A surface Hf atom (bonded to 6 O, and to Cl of the adsorbate; 1.5 Å below the adsorbate-free surface's top heavy atom; one of 2 alike) beside reacted WCl6 (split into Cl5W (on Hf and O) and Cl (on Hf)) on hydroxylated monoclinic HfO2(-111), with 2.3 terminal OH and 2.3 bridging OH per nm² (coverage 0.76 per nm²) was studied in HSE06 ΔSCF on r2SCAN+rVV10 geometries (remark: its lab check passed, but had no case like this; its calibration, in a metal, may not carry over; other products may be lower; less sure for a transition metal in a compound), where its binding energy Eb of the hafnium 4f7/2 level with respect to the vacuum level of the surface without adsorbates (calibrated to one measured line) equals 21.38 eV.